DFT results

PBEsol run on Ge2C in I41/amd, tetragonal, neutral O in an interstitial position, supercell size: 30 atoms finished: density of electronic states g(E) within roughly 0.4 eV on either side of the Fermi level = 0.151 states/eV per atom
WC run on Ti2PdGe2 in P4/mbm finished: density of electronic states g(E) within roughly 0.4 eV on either side of the Fermi level = 0.698 states/eV per atom